[r²SCAN] near-interface interstitial H atom in the pseudomorphic Al₀.₂₅Ga₀.₇₅As-on-GaAs(001) stack, interface 2, 7.0 Å into the GaAs, charge-dependent bonding: 1 As + 1 Ga (q = +1), 1 Ga (q = -1) (remark: one site in one model; a metastable level in HSE06; its depth differs with its charge; the same calculation in HSE06 missed its lab check): Fermi level position above the GaAs VBM where the stable charge state changes between 0 and -1 = 0.23 eV
[HISS] As vacancy with 2 added F near the interface of Al₂O₃ on Ga-terminated GaAs(001), d = 1.7 Å into GaAs, measured from interface 1 (Al₂O₃ on the upper, cation-terminated (001) face of GaAs) (remark: one site in one model; a metastable level in HSE06; the same calculation in HSE06 missed its lab check): Fermi level position above the GaAs VBM where the stable charge state changes between +1 and 0 = 1.15 eV, Fermi level position above the GaAs VBM where the stable charge state changes between 0 and -1 = 1.09 eV